Simulation summary

formula & space group & case & theory & remark & result \\
\hline
Sr$_2$AsH & P4/mmm, no. 123 & - & PBE & - & elastic constant C$_{44}$ 14.72 GPa; ν$_H$ 0.217; longitudinal sound speed in the polycrystalline material 4.206 km/s; S-wave velocity of the polycrystalline material 2.530 km/s; elastic Debye temperature θ$_D$ 278.6 K \\
Nb2C & P-3m1 & at 6 GPa & PBEsol & - & volume 13 Å³/atom \\
ordered Mg$_{0.75}$Zn$_{0.25}$O & Pm-3m, no. 221 & +0.8% (001) biaxial strain & LDA & - & volume 9 Å³/atom \\
HfSn2SiO8 & Cmm2 & - & r²SCAN & doubtful: it includes the strain energy of another functional's geometry & formation energy from the elements -2.6 eV/atom \\
ordered TiGa$_{0.5}$Al$_{0.5}$ & P4/mmm, no. 123 & uniaxial strain ε = +4.5% along [110] & MACE-MPA-0 (machine-learned potential) & - & total energy per atom referenced to zero strain 11.45 meV per atom; tension-positive uniaxial stress 5.189 GPa \\
HfVCl8 & P2 & - & PBE+D3(BJ) & - & calculated VBM–CBM gap 0.0 eV \\
Sr$_3$Zr$_2$RuO$_9$ & P4/mmm, no. 123 & - & r²SCAN & - & volumetric mass density 5.618 g/cm^3; mean nearest-neighbour distance 2.185 Å; length of lattice vector a 4.085 Å; length of lattice vector c 12.23 Å; average nearest-neighbor distance at the 6-coordinate Zr site 2.055 Å \\
indium monosulfide (InS) & Pnma, no. 62 & - & PBEsol & - & mean density of states in a window of roughly ±0.2 eV centred on E$_F$ 0.217 states/eV per atom; energy relative to the Pnnm phase 94.14 meV per atom \\